Computed values

According to WC, Ti2PtSi2 [P4/mbm] has a near-Fermi-level density of states (DOS, window half-width ≈ 0.2 eV) of 0.626 states/eV per atom.

At the HSE06 level, Sr2SnPbO6 [#8] shows a ΔEf of -1.9 eV atom⁻¹.